Calculated properties

At the optB88-vdW//rev-vdW-DF2 level, the reaction Ir(C2H4)2(acac)* → Ir(C2H4)(acac)* + C2H4* on Ir(211) precovered with 2.2 B per nm² (1.82 nm² cell, acac: acetylacetonate) (remark: the same calculation in rev-vdW-DF2 missed its lab check on clean surfaces' barriers; DFT didn't follow the whole path; the clean surface's value is doubtful) shows a transition-state energy relative to that on the clean surface, both referenced to the gas phase of 0.08 eV.
At the RPBE//rev-vdW-DF2 level, the reaction (CH3)2NNH2* → CH3N(CH2)NH2* + H* on Mo(110) precovered with 10.7 NH per nm² (1.12 nm² cell) (remark: it binds differently on the clean surface) shows a transition-state energy relative to that on the clean surface, both referenced to the gas phase of 1.78 eV.
At the rev-vdW-DF2 level, the reaction H2O* → OH* + H* on Ru(0001) precovered with 1.3 DMBD per nm² (1.59 nm² cell, dmbd: 2,3-dimethylbutadiene) (remark: this method missed its lab check on clean surfaces' barriers; the clean surface's cell may differ in width) shows a transition-state energy relative to that on the clean surface, both referenced to the gas phase of -0.10 eV.
According to RPBE//rev-vdW-DF2, the reaction CH3CH2OH* → CH3CHOH* + H* on Rh(111) precovered with 1.9 (MeCp) per nm² (1.57 nm² cell) (remark: it binds differently on the clean surface; the clean surface's cell may differ in width) has a transition-state energy relative to that on the clean surface, both referenced to the gas phase of 0.32 eV.